Compound; Case; Theory; Remark; Segregation energy from the film's middle (negative if favorable) [eV per Dy]
unsupported 6-cation-layer Hf0.5Zr0.5O2 (001) slab cleaved from the monoclinic P21/c phase; Hf and Zr in alternate planes, 2×1 cell, bare, doped with 2 Dy for Hf and 1 O vacancy per 53 Å² cell, dopants in the outermost cation layer at the face with the lower vacuum level before doping; one-shot HSE06 on r²SCAN+rVV10 orbitals and geometries; the same calculation in r2SCAN+rVV10 missed its lab check; -0.709